DFT (LDA) predicts that a (0001) slab of tin bromide (SnBr2) in P63/m (8.8 Å film) has an IP of 6.66 eV.

DFT (PBEsol) predicts that a freestanding sheet of GaSF has an IP of 8.39 eV.

r²SCAN+SOC gives a freestanding sheet of W2S3Te in C2/m (3 layers) (remark: doubtful) an IP of 5.36 eV.

DFT (r2SCAN) gives a freestanding sheet of GeSSe (remark: doubtful) an IP of 4.80 eV.

rev-vdW-DF2 gives a freestanding sheet of InSbGeTe4 in R3m (1 layer) (remark: doubtful) an IP of 5.45 eV.

DFT (r2SCAN) predicts that a (010) slab of magnesium cadmium telluride (MgCd3Te4) in Cm (11.5 Å film) has an IP of 5.74 eV.

DFT (LDA) predicts that a (11-20)-oriented film of potassium scandium selenide (KScSe2) (about 14 Å thick (on the ordered crystal's own axes)) has an IP of 4.52 eV.

r²SCAN+D3(BJ) predicts that the Zn2SiF8(100) surface in C2/m (8.7 Å film) has an IP of 8.80 eV.

TASK gives the AlBAs2(11-20) surface in R3m (7.3 Å film) an IP of 5.34 eV.

HISS gives the clinopyroxene CaZnGe2O6(001) surface in C2/c (5.2 Å film) an IP of 8.15 eV.

HSE06+D3(BJ) gives a freestanding sheet of copper hafnium selenide (Cu2HfSe3) in P21/m (1 layer) an IP of 5.38 eV.

r²SCAN+rVV10 predicts that a freestanding sheet of titanium chloride (TiCl2) in R3m (2 layers) has an IP of 4.39 eV.

vdW-DF-cx gives the (11-20) surface of LaMnSbO6 in P312 (10.2 Å film) an IP of 5.53 eV.

DFT (r2SCAN) predicts that the (11-20) surface of AgAsO3 in R-3 (9.8 Å film) has an IP of 6.48 eV.

rMS-RPBEl predicts that a neutral Te vacancy (site 2 of 4) in a sheet of WMo3Se4Te4 (72-atom cell) (remark: doubtful) has an IP of 5.37 eV.

r²SCAN+SOC predicts that the (110) surface of Sr2CaBN3 in P4/mmm (5.2 Å film) has an IP of 2.88 eV.

DFT (PBEsol) predicts that the LiInSi2O6 pyroxene(001) surface (7.6 Å film) has an IP of 6.10 eV.

DFT (r2SCAN) gives the (100) surface of Pb2AuI7 in P-1 (17.3 Å film) an IP of 6.14 eV.

DFT (PBEsol) predicts that the (110) surface of Cs2AgGaCl6 in Fm-3m (14.3 Å film) has an IP of 6.39 eV.

DFT (PBEsol) gives the Cd3Hg2STe4(010) surface in P1 (4.5 Å film) an IP of 5.32 eV.

DFT (r2SCAN) predicts that a (001) slab of gold aluminum sulfide (AuAlS2) in C2/c (14.6 Å film) has an IP of 5.72 eV.

BLYP predicts that the (11-20) surface of CsSrBr3 in R-3 (8.1 Å film) has an IP of 6.07 eV.

PBEsol+U+SOC gives the melilite-type Be2Pr2GeO7(100) surface (3.8 Å film) (remark: not the ground state) an IP of 5.64 eV.

DFT (r2SCAN) gives the GaAl4P4As(010) surface in Cm (3.9 Å film) an IP of 6.13 eV.

r²SCAN+rVV10 predicts that a (010) slab of thallium zirconium selenide (Tl2ZrSe3) in P21/m (8.0 Å film) has an IP of 5.60 eV.

r²SCAN+rVV10 gives the In4AlN3P2(11-20) surface in R3m (3.7 Å film) an IP of 5.37 eV.

DFT (PBEsol) gives the In2GaP2As(100) surface in I-4m2 (6.1 Å film) an IP of 5.00 eV.

sX-LDA gives a freestanding sheet of CoFCl in P21/m (2 layers) an IP of 8.60 eV.

DFT (r2SCAN) gives the K6AsBi(11-20) surface in P-6m2 (14.9 Å film) an IP of 2.71 eV.

DFT (r2SCAN) predicts that the SnGe4S2Se3(11-20) surface in R3m (5.9 Å film) (remark: doubtful: the cells may differ in a second way, such as a distortion that only some of them made, so their differences needn't come from the stated change) has an IP of 4.74 eV.

r²SCAN+D4 predicts that the Cs2Rb2OAt2(100) surface in I4/mmm (14.2 Å film) has an IP of 2.68 eV.

N12 predicts that a (001) slab of yttrium molybdenum nitride (YMoN3) in C2/c (5.8 Å film) has an IP of 5.01 eV.